{"compound": "cubic diamond (C)", "system": "Be(C)–As(C) complex, charge 0, spin 1/2, about C3v symmetry, nucleus: C with 4 C at 1.53 to 1.56 Å, 3.73 Å from the atom with the most spin, mean of 3 alike", "method": "r2SCAN on HSE06 geometries", "remark": "in a test radical the isotropic part was over 25% off the all-electron value", "isotropic HFCC for ¹³C [MHz]": 12.0, "anisotropic ¹³C HFC A_aniso (A∥ = A_iso + 2A_aniso) [MHz]": 3.90}
{"compound": "4H-SiC", "system": "Si(C)–Sc(Si) complex, 4H polytype, charge 0, spin 1/2, on the quasi-cubic site of C and the quasi-cubic site of Si, about C3v symmetry, nucleus: C with 4 Si at 1.86 to 1.89 Å, 3.18 Å from the atom with the most spin, mean of 6 alike", "method": "r2SCAN on HSE06 geometries", "remark": "in a test radical the isotropic part was over 25% off the all-electron value", "isotropic HFCC for ¹³C [MHz]": -1.48, "anisotropic ¹³C HFC A_aniso (A∥ = A_iso + 2A_aniso) [MHz]": -0.20}